DFT results

1. CuBiS2 (Pnma), (100) surface, 15.4 Å film: r²SCAN (remark: doubtful: it includes the strain energy of another functional's geometry) surface energy 0.36 J/m2